Calculated properties

- hafnium zirconate (HfZrO4) (space group Pc), defect pair of a hydrogen interstitial defect and aluminum replacing zirconium, polar o-phase, Hf/Zr on alternating (001) planes, q = -2, defect point group C1: r²SCAN H–Hf bond length at the defect (96-site supercell, single k-point) 1.997 Å, net spin magnetic moment 0 Bohr magnetons
- baddeleyite-type hafnium dioxide, defect pair of a hydrogen interstitial defect and a vacancy on the oxygen sublattice, C1-symmetric defect at the 4-fold O site, q = -1: HSE06 at r2SCAN's lattice smallest bond length r(H–Hf) at the defect centre 1.978 Å